First-principles data

SCAN run on tetragonal Ag4NiSc5 (No. 123) finished: calculated band gap = 0.00 eV
HSE06 run on tetragonal Al2MoTi3 (No. 123), at 8 GPa finished: calculated band gap = 0.00 eV
r²SCAN run on SnC9Si2 (P-4m2), +3.6% uniaxial strain along [110] finished: density of states within about 0.4 eV of the Fermi level = 0.029 states/eV per atom, energy relative to the unstrained cell = 14.05 meV/atom, uniaxial stress, positive in tension = 14.90 GPa
r²SCAN+rVV10 run on monoclinic ordered Hf0.75Zr0.25S1.5Se0.5 (No. 12) finished: formation energy = -1.80 eV/atom
PET-OMat-S (machine-learned potential) run on monoclinic Ir3Se2Te4 (No. 12), +1.5% [100] uniaxial strain finished: volume = 23.1 Å³/atom
r²SCAN+D3(BJ) run on trigonal BaSi2 (No. 164), -1.5% (11-20) biaxial strain finished: density of states within about 0.2 eV of the Fermi level = 0.305 states/eV per atom, mean Fermi velocity = 5.948 10⁵ m/s
r²SCAN run on trigonal ordered Ta0.5Nb0.5Fe2 (No. 164) finished: density of states within about 0.4 eV of the Fermi level = 0.898 states/eV per atom, spin polarisation near the Fermi level = 25.53 %, largest spin moment on one atom = 2.566 μB
WC run on rock salt NbC (No. 225), +0.8% (110) biaxial strain finished: density of states within about 0.2 eV of the Fermi level = 0.374 states/eV per atom, mean Fermi velocity = 7.907 10⁵ m/s